| Compound | Space group | Theory | Theoretical band gap Eg [eV] |
|---|---|---|---|
| LuGaO3 | R3c | r2SCAN | 4.2 |
| K5NaSb2 | P3m1 | PBE0@PBE | 1.4 |